First-principles data

crystal; system; theory; remark; result
α-cristobalite SiO2(101) with 4.9 single silanols per nm²; "band of the O-H stretch of OH bonded to Hf (the highest in wavenumber of 3 such; one mode per cell) at the reacting site before the step Hf-O-H* + SiMe3(NMe2) → Hf-O-SiMe3* + HNMe2 (earlier: HfCl4 binds at O-H and loses Cl as HCl, then H2O replaces the grafted group's Cl with OH, releasing HCl (three times)), 1.6 nm² cell"; PBEsol; "not checked against measurements; rough, from few k-points"; infrared intensity (per cell, summed over both in-plane directions) 80 km/mol
Si(001)-(2×1) slab with the remaining surface sites passivated by hydrogen; "band of the twist of SiH2 bonded to two Si (one mode per cell) at the reacting site before the step Cl* + H* → HCl(g) (with one atom from each of two neighbouring top atoms that aren't dimerised (SiH-Cl and SiH-H); each site atom also has an outer H), 2.4 nm² per periodic cell"; r2SCAN+rVV10; not checked against measurements; infrared intensity (per cell, field normal to the surface) 0.0 km/mol